formula	symmetry	case	method	remark	result
Ba2 P1 Pd4 Sb3	P4mm	-	PET-OMat-S (machine-learned potential)	without LO-TO splitting	maximum zone-center phonon frequency (no LO-TO splitting) 260 cm-1
Mo3 N7 W4	P3m1	-	revPBE	-	density of electronic states g(E) within roughly 0.4 eV on either side of the Fermi level 0.548 states/eV per atom
Cl2 Cs1 In1	Cmcm	on the lattice of CsAgCl2	HSE06 hybrid DFT	-	theoretical direct gap Eg,dir 2.093 eV
InGaAsSb	Pmm2	at 4.5 GPa	GGA-PBE	-	theoretical bandgap energy 0.00 eV
MgCoO2	P3m1	-	DFT-LDA	not the ground state	ΔHf -1.84 eV atom⁻¹
Ge1 Si1 Sn2 Te8	Pmmm	-	HSEsol	-	theoretical bandgap energy 0.00 eV
Li6PdV2F18	C2	-	PBE+U	-	cell volume per atom 11.4 Å³ per atom
Nb1 S8 Sn2 W1	Cm	+2% uniaxial strain along [100]	optB88-vdW	-	density of electronic states g(E) within roughly 0.4 eV on either side of the Fermi level 0.373 states/eV per atom
Ba1 O6 Pb1 Sr1 Ti1	F-43m	-	MACE-MPA-0 (machine-learned potential)	without LO-TO splitting	maximum zone-center phonon frequency (no LO-TO splitting) 719 cm-1
Hf4CN2	Cmme	-	PET-OMAD-S (machine-learned potential)	-	cell volume per atom 13.3 Å³ per atom
Bi1 S1 Sb1 Te2	R3m	+2.4% biaxial strain in the (0001) plane, other dimensions held	PBE+D3(BJ)	-	directionally averaged hole effective mass (harmonic mean) 0.281 m0; strain energy Es 10.64 meV per atom; average of the two in-plane principal stresses (tension taken as positive) 2.307 GPa
Ge2 S1 Se1	-	two-dimensional crystal, +1% uniaxial strain along a shortest lattice vector	DFT-LDA	without LO-TO splitting	maximum zone-center phonon frequency (no LO-TO splitting) 309 cm-1